DFT results

S2SeSn3 (Cmcm, #63); r2SCAN+rVV10; formation enthalpy: -0.46 eV atom⁻¹
CuSnTa6 (Pm-3, #200); DFT (r2SCAN); formation enthalpy: 0.08 eV atom⁻¹
AgAuTa10 (C2/m, #12); PET-OMat-S (machine-learned potential); formation enthalpy: 0.05 eV atom⁻¹
CuY3Zn2 (P4/mmm, #123); r2SCAN+SOC; formation enthalpy: -0.35 eV atom⁻¹
BaCdO4Sn (Pmc21, #26); r2SCAN+D3(BJ) (remark: doubtful: it includes the strain energy of another functional's geometry); formation enthalpy: -2.02 eV atom⁻¹
Ba3SrBi2O (Immm); DFT (PBEsol); formation enthalpy: -1.52 eV atom⁻¹
GeHfMg4O8 (F-43m, #216); DFT (PBEsol); formation enthalpy: -2.71 eV atom⁻¹
FeINaO6 (P312, #149); SCAN (remark: doubtful: it includes the strain energy of another functional's geometry); formation enthalpy: -1.13 eV atom⁻¹